First-principles data

K3PaO4 (P2/c, monoclinic)
functional: HSE
theoretical bandgap: 5.23 eV

C5H9EuN2O8 (C2221, orthorhombic)
functional: HSE
theoretical bandgap: 3.56 eV

LiNiAlF6 (P42nm, tetragonal)
functional: HSE
theoretical bandgap: 6.64 eV

Ca6GeO8 (Fm-3m, cubic)
functional: HSE
theoretical bandgap: 4.37 eV

Rb3KTl2Cl6 (C2/m, monoclinic)
functional: HSE
theoretical bandgap: 4.91 eV

LiCoTiSe3 (P21/m, monoclinic)
functional: r²SCAN
theoretical bandgap: 0.25 eV

Pu2H2TeSe (P-3m1, trigonal)
functional: HSE
theoretical bandgap: 0.93 eV

Na3Li3HgCl8 (R-3m, rhombohedral)
functional: HSE
theoretical bandgap: 3.90 eV

Sr2AgZn7 (P-4m2, tetragonal)
functional: r²SCAN
theoretical bandgap: 0.00 eV

Cs2TlAsF6 (Fm-3m, cubic)
functional: HSE
theoretical bandgap: 3.48 eV

Y2O2(SeO4) (I41/acd)
functional: HSE
theoretical bandgap: 4.75 eV

Pd5ZnSe (P4/mmm, tetragonal)
functional: HSE
theoretical bandgap: 0.00 eV

Cs2Rb3AuP2 (P63/mmc, hexagonal)
functional: HSE
theoretical bandgap: 0.87 eV

RbAuThSe3 (Cmcm, orthorhombic)
functional: r²SCAN+rVV10
theoretical bandgap: 1.97 eV

thallium triborate (P212121, orthorhombic)
functional: HSE
theoretical bandgap: 5.30 eV

Sr3GaP3 (Pnma, orthorhombic)
functional: HSE
theoretical bandgap: 1.18 eV

BaSeF6 (R-3m)
functional: r²SCAN
theoretical bandgap: 4.22 eV

Cs6Cd2O5 (Cm)
functional: r²SCAN+rVV10
theoretical bandgap: 1.80 eV

FeAlW2O8 (P-1, triclinic)
functional: HSE
theoretical bandgap: 1.16 eV

K3LiSe2 (Ibam)
functional: HSE
theoretical bandgap: 2.96 eV

cotunnite-type calcium dihydride
functional: GW (G0W0@r²SCAN)
theoretical bandgap: 5.27 eV

CsNp2F8 (C2/m)
functional: HSE
theoretical bandgap: 0.09 eV

KLi4AlO4 (P21/c, monoclinic)
functional: r²SCAN
theoretical bandgap: 4.92 eV

HfZr2Pd4P4 (Pm)
functional: r²SCAN
theoretical bandgap: 0.00 eV